Computed values

compound & case & theory & remark & result \\
\hline
an adlayer of OH on Si-terminated IrSi(011) (axes b < a < c) & 1.57 nm² cell & optB88-vdW//rev-vdW-DF2 & not checked against measurements; the surface itself rearranges; at best metastable in rev-vdW-DF2 & average formation energy per adsorbate at a coverage of 12.7 nm⁻², relative to gas-phase H$_2$O and H$_2$ -0.68 eV \\
an adlayer of RuCp on Ru(10-15) & 1.35 nm² cell & RPBE//rev-vdW-DF2 & not checked against measurements; a forced packing, past saturation & ΔE$_f$ per adsorbate at 5.2 nm^-2 vs. Ru(s), CH$_4$(g), H$_2$(g), mean 7.37 eV \\
N/Rh(211) adlayer system with atomic N & surface cell area 1.07 nm² & r²SCAN+rVV10//rev-vdW-DF2 & the surface itself rearranges; the slab's lower magnetic state isn't used & average formation energy per adsorbate with respect to N$_2$ gas, 9.4 adsorbates/nm² -0.18 eV; average formation energy per adsorbate with respect to N$_2$ gas, 13.1 adsorbates/nm² 0.22 eV; average formation energy per adsorbate with respect to N$_2$ gas, 18.7 adsorbates/nm² 0.68 eV \\
CHC adlayer/MoSi$_2$(10-11) (hexagonal phase, Si-terminated) & surface cell area 1.07 nm² & optB88-vdW//rev-vdW-DF2 & not checked against measurements & average formation energy per adsorbate at a coverage of 0.9 nm⁻², relative to gas-phase CH$_4$ and H$_2$ 2.29 eV; average formation energy per adsorbate at a coverage of 1.9 nm⁻², relative to gas-phase CH$_4$ and H$_2$ 2.41 eV; average formation energy per adsorbate at a coverage of 2.8 nm⁻², relative to gas-phase CH$_4$ and H$_2$ 2.59 eV; average formation energy per adsorbate at a coverage of 4.7 nm⁻², relative to gas-phase CH$_4$ and H$_2$ 2.76 eV; average formation energy per adsorbate at a coverage of 6.6 nm⁻², relative to gas-phase CH$_4$ and H$_2$ 2.95 eV \\
adsorbed OH on the Al/Rh-terminated (110) surface of RhAl & surface cell area 1.01 nm² & rev-vdW-DF2 & not checked against measurements; the surface itself rearranges & average formation energy per adsorbate at a coverage of 9.9 nm⁻², relative to gas-phase H$_2$O and H$_2$ -0.72 eV; average formation energy per adsorbate at a coverage of 11.9 nm⁻², relative to gas-phase H$_2$O and H$_2$ -0.72 eV; average formation energy per adsorbate at a coverage of 13.8 nm⁻², relative to gas-phase H$_2$O and H$_2$ -0.69 eV \\
carbon adatom layer on the aluminum-terminated Al$_3$Ti(110) surface & surface cell area 1.4 nm² & r²SCAN+rVV10//rev-vdW-DF2 & not checked against measurements & average formation energy per adsorbate at a coverage of 0.7 nm⁻², relative to gas-phase CH$_4$ and H$_2$ 2.34 eV \\
an adlayer of NiCp on Al/Ni-terminated NiAl(110) & 0.94 nm² cell & rev-vdW-DF2 & not checked against measurements & ΔE$_f$ per adsorbate at 1.1 nm^-2 vs. Ni(s), CH$_4$(g), H$_2$(g), mean 4.96 eV; ΔE$_f$ per adsorbate at 2.1 nm^-2 vs. Ni(s), CH$_4$(g), H$_2$(g), mean 5.02 eV; ΔE$_f$ per adsorbate at 3.2 nm^-2 vs. Ni(s), CH$_4$(g), H$_2$(g), mean 5.21 eV; ΔE$_f$ per adsorbate at 4.3 nm^-2 vs. Ni(s), CH$_4$(g), H$_2$(g), mean 5.45 eV \\
CH$_3$O overlayer on C54 TiSi$_2$(131) (mixed Si/Ti termination, a < b < c) & surface cell area 1.11 nm² & r²SCAN+rVV10//rev-vdW-DF2 & not checked against measurements; the surface itself rearranges; at best metastable in rev-vdW-DF2; may be far too high, as forms that rebuild the surface were set aside & adlayer formation energy per adsorbate at 12.7 nm⁻², from CH$_4$(g), H$_2$O(g) and H$_2$(g) 0.73 eV; adlayer formation energy per adsorbate at 13.6 nm⁻², from CH$_4$(g), H$_2$O(g) and H$_2$(g) 0.98 eV \\
Co adatom layer on Co/Si-terminated CoSi$_2$(110) & surface cell area 1.21 nm² & RPBE//rev-vdW-DF2 & not checked against measurements; lies above a mixture of thinner and denser layers in rev-vdW-DF2; may be far too high, as forms that rebuild the surface were set aside & E$_{form}$ per adsorbate (mean, 17.3 nm⁻², μ_Co = bulk Co) 0.17 eV \\
adlayer of Cp on Al-terminated Al$_3$Ta(110) & surface cell area 1.86 nm² & RPBE//rev-vdW-DF2 & not checked against measurements & average formation energy per adsorbate at a coverage of 0.5 nm⁻², relative to gas-phase CH$_4$ and H$_2$ 6.17 eV; average formation energy per adsorbate at a coverage of 1.1 nm⁻², relative to gas-phase CH$_4$ and H$_2$ 6.19 eV; average formation energy per adsorbate at a coverage of 1.6 nm⁻², relative to gas-phase CH$_4$ and H$_2$ 6.24 eV; average formation energy per adsorbate at a coverage of 2.2 nm⁻², relative to gas-phase CH$_4$ and H$_2$ 6.27 eV; average formation energy per adsorbate at a coverage of 2.7 nm⁻², relative to gas-phase CH$_4$ and H$_2$ 6.53 eV; average formation energy per adsorbate at a coverage of 3.2 nm⁻², relative to gas-phase CH$_4$ and H$_2$ 6.72 eV \\
adsorbed SiH on the Ni/Si-terminated (111) surface of NiSi & surface cell area 1.16 nm² & rev-vdW-DF2 & not checked against measurements & average formation energy per adsorbate at a coverage of 0.9 nm⁻², relative to gas-phase SiH$_4$ and H$_2$ -1.02 eV; average formation energy per adsorbate at a coverage of 2.6 nm⁻², relative to gas-phase SiH$_4$ and H$_2$ -1.02 eV; average formation energy per adsorbate at a coverage of 7.8 nm⁻², relative to gas-phase SiH$_4$ and H$_2$ -0.48 eV; average formation energy per adsorbate at a coverage of 10.4 nm⁻², relative to gas-phase SiH$_4$ and H$_2$ -0.41 eV; average formation energy per adsorbate at a coverage of 12.1 nm⁻², relative to gas-phase SiH$_4$ and H$_2$ -0.32 eV \\
adlayer of Cp on Si-terminated TaSi$_2$(10-12) & surface cell area 2.04 nm² & rev-vdW-DF2 & not checked against measurements & average formation energy per adsorbate at a coverage of 0.5 nm⁻², relative to gas-phase CH$_4$ and H$_2$ 5.18 eV; average formation energy per adsorbate at a coverage of 1.0 nm⁻², relative to gas-phase CH$_4$ and H$_2$ 5.21 eV; average formation energy per adsorbate at a coverage of 1.5 nm⁻², relative to gas-phase CH$_4$ and H$_2$ 5.32 eV; average formation energy per adsorbate at a coverage of 2.0 nm⁻², relative to gas-phase CH$_4$ and H$_2$ 5.39 eV; average formation energy per adsorbate at a coverage of 2.9 nm⁻², relative to gas-phase CH$_4$ and H$_2$ 5.49 eV; average formation energy per adsorbate at a coverage of 3.4 nm⁻², relative to gas-phase CH$_4$ and H$_2$ 5.54 eV \\
an adlayer of SiF on Si-terminated PtSi(011) (axes b < a < c) & 1.58 nm² cell & rev-vdW-DF2 & not checked against measurements & adlayer formation energy per adsorbate at 0.6 nm⁻², from HF(g), SiH$_4$(g) and H$_2$(g) -1.48 eV; adlayer formation energy per adsorbate at 2.5 nm⁻², from HF(g), SiH$_4$(g) and H$_2$(g) -1.60 eV; adlayer formation energy per adsorbate at 7.6 nm⁻², from HF(g), SiH$_4$(g) and H$_2$(g) -1.55 eV; adlayer formation energy per adsorbate at 10.1 nm⁻², from HF(g), SiH$_4$(g) and H$_2$(g) -1.45 eV; adlayer formation energy per adsorbate at 11.4 nm⁻², from HF(g), SiH$_4$(g) and H$_2$(g) -1.30 eV; adlayer formation energy per adsorbate at 12.0 nm⁻², from HF(g), SiH$_4$(g) and H$_2$(g) -1.22 eV \\
adsorbed O atoms on γ-TiAl(110) with Al termination & surface cell area 1.37 nm² & RPBE//rev-vdW-DF2 & not checked against measurements; the surface itself rearranges; lies above a mixture of thinner and denser layers in rev-vdW-DF2 & average formation energy per adsorbate with respect to O$_2$ gas, 6.6 adsorbates/nm² -3.93 eV; average formation energy per adsorbate with respect to O$_2$ gas, 8.8 adsorbates/nm² -3.94 eV; average formation energy per adsorbate with respect to O$_2$ gas, 11.0 adsorbates/nm² -3.97 eV; average formation energy per adsorbate with respect to O$_2$ gas, 13.1 adsorbates/nm² -4.01 eV; average formation energy per adsorbate with respect to O$_2$ gas, 15.3 adsorbates/nm² -4.02 eV; average formation energy per adsorbate with respect to O$_2$ gas, 17.5 adsorbates/nm² -4.04 eV \\
Cl adlayer on the mixed Co/Si-terminated CoSi(100) surface & surface cell area 1.17 nm² & r²SCAN+rVV10//rev-vdW-DF2 & not checked against measurements; the slab's lower magnetic state isn't used & average formation energy per adsorbate with respect to Cl$_2$ gas, 0.9 adsorbates/nm² -2.24 eV; average formation energy per adsorbate with respect to Cl$_2$ gas, 3.4 adsorbates/nm² -2.23 eV; average formation energy per adsorbate with respect to Cl$_2$ gas, 5.1 adsorbates/nm² -2.20 eV; average formation energy per adsorbate with respect to Cl$_2$ gas, 6.0 adsorbates/nm² -2.08 eV; average formation energy per adsorbate with respect to Cl$_2$ gas, 6.8 adsorbates/nm² -1.99 eV \\
an adlayer of IrCp on Ir(111) & 1.61 nm² cell & rev-vdW-DF2 & not checked against measurements; at best metastable in rev-vdW-DF2; a forced packing, past saturation; lies above a mixture of thinner and denser layers in rev-vdW-DF2 & ΔE$_f$ per adsorbate at 5.0 nm^-2 vs. Ir(s), CH$_4$(g), H$_2$(g), mean 5.90 eV \\
layer of F adatoms on the Mo/N-terminated β-Mo$_2$N(001) surface & surface cell area 1.08 nm² & RPBE//rev-vdW-DF2 & not checked against measurements; the surface itself rearranges; may be far too high, as forms that rebuild the surface were set aside & average formation energy per adsorbate with respect to F$_2$ gas, 22.2 adsorbates/nm² -2.08 eV \\
an adlayer of CH2CHCH2 on Si-terminated NiSi2(111) & 1.15 nm² cell & RPBE//rev-vdW-DF2 & not checked against measurements & average formation energy per adsorbate at a coverage of 0.9 nm⁻², relative to gas-phase CH$_4$ and H$_2$ 3.17 eV; average formation energy per adsorbate at a coverage of 1.7 nm⁻², relative to gas-phase CH$_4$ and H$_2$ 3.35 eV; average formation energy per adsorbate at a coverage of 7.8 nm⁻², relative to gas-phase CH$_4$ and H$_2$ 4.03 eV \\
atomic Cl adlayer on N-terminated ε-TaN(10-11) & surface cell area 1.12 nm² & r²SCAN+rVV10//rev-vdW-DF2 & not checked against measurements; the surface itself rearranges; lies above a mixture of thinner and denser layers in rev-vdW-DF2 & average formation energy per adsorbate with respect to Cl$_2$ gas, 11.6 adsorbates/nm² -2.13 eV \\
an adlayer of BH on Pt(111) & 1.29 nm² cell & RPBE//rev-vdW-DF2 & the surface itself rearranges & average formation energy per adsorbate at a coverage of 17.1 nm⁻², relative to gas-phase BH$_3$ and H$_2$ -1.12 eV \\
Cp/Mo(111) & surface cell area 1.2 nm² & optB88-vdW//rev-vdW-DF2 & not checked against measurements; a forced packing, past saturation & average formation energy per adsorbate at a coverage of 5.0 nm⁻², relative to gas-phase CH$_4$ and H$_2$ 4.92 eV; average formation energy per adsorbate at a coverage of 5.8 nm⁻², relative to gas-phase CH$_4$ and H$_2$ 8.95 eV \\
C/Ni(111) adlayer system with atomic C & surface cell area 0.85 nm² & rev-vdW-DF2 & not checked against measurements; the surface itself rearranges; may be far too high, as forms that rebuild the surface were set aside; the thin slab's top layer has slid & average formation energy per adsorbate at a coverage of 13.0 nm⁻², relative to gas-phase CH$_4$ and H$_2$ 1.81 eV \\
adlayer of acac on Si-terminated MnP-type RhSi(011) (axes b < a < c) & 1.58 nm² cell, acac: acetylacetonate & r²SCAN+rVV10//rev-vdW-DF2 & not checked against measurements; the surface itself rearranges & adlayer formation energy per adsorbate at 5.1 nm⁻², from CH$_4$(g), H$_2$O(g) and H$_2$(g) 5.20 eV \\
P/θ-CuAl$_2$(001) adlayer system with atomic P on the Al termination & surface cell area 1.46 nm² & RPBE//rev-vdW-DF2 & not checked against measurements; the surface itself rearranges; may be far too high, as forms that rebuild the surface were set aside & average formation energy per adsorbate at a coverage of 10.9 nm⁻², relative to gas-phase PH$_3$ and H$_2$ -0.31 eV; average formation energy per adsorbate at a coverage of 13.7 nm⁻², relative to gas-phase PH$_3$ and H$_2$ -0.09 eV \\